When Pd3Ni5Si2Ge6 (Pm, monoclinic) is calculated with optB86b-vdW (remark: doubtful: it includes the strain energy of another functional's geometry), the energy of mixing from Pd4SiGe3 and Ni4SiGe3 in the P21/m structure is 24.71 meV/atom.

We ran WC on a (110)-oriented rock-salt cesium chloride surface (Fm-3m, cubic) (22.5 Å film) and found that its electron affinity is 0.59 eV.

When Al substituting for Si (14-fold site) in TiTaSi4 (F222) (1 in 24) is calculated with PBE (remark: doubtful: the average over energy may be far from the value at the Fermi level itself, and can even change the other way), the density of states within about 0.4 eV of the Fermi level is 0.266 states/eV per atom.

We ran PBEsol on a neutral Mn-on-Co antisite defect (Mn_Co) (12-fold site) in Co21Mn2B6 (Fm-3m, cubic) (29-atom cell, from the pure elements) (remark: doubtful: it includes the strain energy of another functional's geometry) and found that its defect formation energy is 0.02 eV.

We ran PBE0 on Pb on the Ga site (Pb_Ga) in GaInTe2 (P-6m2, hexagonal) (12.5% Pb) (remark: doubtful) and found that its net spin moment of the cell is 0.000 μB and its largest spin moment on one atom is 0.000 μB.

When S on the P site (S_P) in tungsten phosphide (P-6m2, hexagonal) (1 in 18) is calculated with r2SCAN (remark: doubtful: it includes the strain energy of another functional's geometry), the substitution energy is 0.89 eV.

When Mo3WSe6Te2 (P3m1, trigonal) is calculated with PBE+D3(BJ), the lattice constant a is 3.327 Å and the lattice constant c is 25.95 Å.

We ran MACE-MPA-0 (machine-learned potential) on a neutral S-site vacancy (V_S) in Mg4SSe2Te (Cm, monoclinic) (32-atom cell, from the pure elements) and found that its defect formation energy is 4.48 eV.

When a freestanding sheet of 3R-gallium selenide (4 layers) is calculated with r2SCAN+rVV10 (remark: doubtful), the electron affinity is 3.91 eV. Experimentally, GaSe (phase not stated) has an electron affinity of 3.35 eV.

When a neutral Te-on-Se antisite defect (Te_Se) in Mn3SeTe2 (P-3m1, trigonal) (24-atom cell, from the pure elements) is calculated with SevenNet-l3i5 (machine-learned potential), the defect formation energy is 0.63 eV.

When a neutral Ni-on-Pt antisite defect (Ni_Pt) in L12 Pt3Ni (32-atom cell) is calculated with PBEsol, the density of states within about 0.4 eV of the Fermi level is 1.478 states/eV per atom, the spin polarisation near the Fermi level is -29.66 %, the net spin moment of the cell is 9.506 μB and the largest spin moment on one atom is 0.715 μB.

When a (11-20)-oriented calcium nitride hydride surface (P-3m1, trigonal) (10.4 Å film) is calculated with LAK, the electron affinity is 1.89 eV.